First-principles data

## Ga₃ZnCo₄ (R-3m), (11-20) surface plane, thickness t = 10.0 Å
HSE results
theoretical band-gap energy: 0.00 eV

## Ag₆RbCsS₄ (C2/m)
GGA-PBEsol results
E_form: -0.42 eV per atom